trigonal ordered ZnTe<sub>0.875</sub>S<sub>0.125</sub> [P3m1] by r2SCANh (remark: doubtful: it includes the strain energy of another functional's geometry) => energy of mixing from ZnS and ZnTe in the P63mc structure 23.04 meV/atom